| formula | space group | functional | result |
|---|---|---|---|
| Nb2Ni2Ru | P4/mbm | r²SCAN | shortest Ni–Ni bond length 2.33 Å; nearest-neighbour bond length d(Nb–Ni) 2.43 Å; nearest-neighbour bond length d(Ni–Ru) 2.66 Å |
| Na4Be3O5 | C2/c | r²SCAN + spin-orbit coupling | spin splitting ΔEVB 0.00 meV; α (VB spin splitting) 0.00 eV Å; spin splitting ΔCB 0.00 meV; conduction-band spin-splitting coefficient α 0.00 eV Å |
| Ag4SiSe4 | Cm | r²SCAN | per-atom electron population of the occupied Ag(4d) states 9.9; centre of gravity of the occupied Ag 4d states with respect to the top of the valence band -3.75 eV; per-atom electron population of the occupied Si(3p) states 2.3; per-atom electron population of the occupied Se(4p) states 4.7; centre of gravity of the occupied Se 4p states with respect to the top of the valence band -2.92 eV |
| RbPb2InCl8 | P2/m | r²SCAN+rVV10 | indium electric field gradient (Vzz) 2.68 ×10²¹ V/m²; In-site field-gradient asymmetry parameter 0.29; absolute value of the nuclear quadrupole coupling constant of indium 50.1 MHz; max. NQR freq. (In) 8.29 MHz |